Computed values

Compound; Symmetry; System; Theory; Remark; Magnetic moment [μB/atom]
hexagonal NpCl3; P63/m; uniaxially strained by +1% along [0001]; DFT-PBEsol; -; 1.00
trigonal VSn2PtS8; P-3m1; moments aligned ferromagnetically; DFT (LDA); -; 0.08
tetragonal MnFe4Al3; P4/mmm; -; PBEsol+SOC; doubtful: the run may have ended in a false, metastable or unconverged electronic or spin state; 0.25
orthorhombic RuPtCuAl3; Pmm2; -; WC; -; 0.11